Calculations on H2 adsorbed on bare monoclinic HfO2(-111) (coverage 0.76 per nm², intact) with HSE06-D3//r2SCAN+rVV10 yield an adsorbate binding energy E_b (more negative = stronger binding) of -0.21 eV.
Calculations on benzotriazole adsorbed on amorphous Si3N4 with 4.3 NH2 and 4.3 NH per nm² (coverage 0.86 per nm², intact) with HSE06-D3//r2SCAN+rVV10 (remark: not checked against measurements; one small patch, and a learned potential made the glass; the surface is metastable, as it has a lower form) yield an adsorbate binding energy E_b (more negative = stronger binding) of -1.16 eV.
With ωB97M-V//r2SCAN+rVV10, we obtain for H2 on fully dehydroxylated α-quartz SiO2(0001), closed by siloxane bridges (coverage 0.70 per nm², intact) (remark: not checked against measurements) an adsorbate binding energy E_b (more negative = stronger binding) of -0.06 eV.
Calculations on Zn(C2H5)(dmap) adsorbed on Cu(111) (dmap: 1-dimethylamino-2-propoxide) with RPBE//rev-vdW-DF2 (remark: the same calculation in rev-vdW-DF2 missed its lab check) yield an adsorption energy ΔE_ads (exothermic negative) of 0.15 eV and an E_form (ref. Zn(s), CH4(g), H2O(g), NH3(g), H2(g)) of 7.84 eV.
Calculations on octafluorocyclobutane adsorbed on hydroxylated anatase TiO2(001), with 4.7 terminal OH per nm² (coverage 0.78 per nm², intact) with rev-vdW-DF2//r2SCAN+rVV10 (remark: not checked against measurements; the real surface's reconstruction is left out) yield an adsorbate binding energy E_b (more negative = stronger binding) of -0.31 eV.
Calculations on BuOH adsorbed on bare Cu2O(111) (coverage 0.81 per nm², intact) with ωB97M-V//r2SCAN+rVV10 yield an adsorbate binding energy E_b (more negative = stronger binding) of -1.68 eV.
With r2SCAN+rVV10, we obtain for NH3 on NH2/OH/NH-terminated amorphous Si2N2O (1.7/3.4/3.4 groups per nm²) (coverage 0.85 per nm², intact) (remark: not checked against measurements; one small patch, and a learned potential made the glass; the surface is metastable, as it has a lower form) an adsorbate binding energy E_b (more negative = stronger binding) of -0.74 eV.
With r2SCAN+rVV10, we obtain for SiI4 adsorbed on OH-terminated amorphous Al2O3 (7.2 OH nm⁻²) (coverage 0.90 per nm², intact) (remark: not checked against measurements; one small patch, and a learned potential made the glass; the surface is metastable, as it has a lower form; at best metastable, as a reacted form is lower in r2SCAN+rVV10) an adsorbate binding energy E_b (more negative = stronger binding) of -0.82 eV.
Calculations on SiH3N(CH3)2 adsorbed on Ni-terminated δ-Ni2Si(100) (axes b < a < c) with RPBE//rev-vdW-DF2 (remark: the same calculation in rev-vdW-DF2 missed its lab check; some starts fell apart, so it may be short-lived) yield an adsorption energy ΔE_ads (exothermic negative) of -1.14 eV and a formation energy relative to CH4(g), NH3(g), SiH4(g) and H2(g) of 0.99 eV.
With optB88-vdW//rev-vdW-DF2, we obtain for HCOOH on the (111) surface of iridium precovered with 11.6 fluorine atoms per nm² (1.03 nm² cell) (remark: the same calculation in rev-vdW-DF2 missed its lab check on clean surfaces) an adsorption energy ΔE_ads (exothermic negative) of -1.80 eV and a change in adsorption energy relative to the clean surface (positive = weaker binding) of -1.04 eV.
Calculations on the SiH4/β-Ga2O3(010) adsorption system, bare surface (coverage 0.73 per nm², intact) with RPA+rSE@PBEsol//r2SCAN+rVV10 (remark: not checked against measurements; partly dissociated, with a bond stretched by over 18%; the surface is metastable, as it has a lower form; at best metastable, as a reacted form is lower in r2SCAN+rVV10) yield an adsorbate binding energy E_b (more negative = stronger binding) of -1.21 eV.
With optB88-vdW//rev-vdW-DF2, we obtain for CH3OH(ad) on a Ru(0001) slab preloaded with 1.9 C5H4Et groups per nm² (1.59 nm² cell) (remark: the same calculation in rev-vdW-DF2 missed its lab check on clean surfaces) an adsorption energy ΔE_ads (exothermic negative) of -0.64 eV.